Calculated properties

crystal & case & method & remark & Mo Bader charge (ground state) [e] & atoms-in-molecules (AIM) charge on Mo with the core vacancy present and its charge counted [e] \\
\hline
adsorbate-free Mo(110) & surface Mo atom (bonded to H and 10 Mo, and to O of the adsorbate; 0.1 Å above the adsorbate-free surface's top heavy atom) beside reacted H2O (split into OH (on Mo) and H (on Mo)), 0.89 nm⁻² coverage & r²SCAN on r²SCAN+rVV10 geometries & other products may be lower & 0.32 & -0.11 \\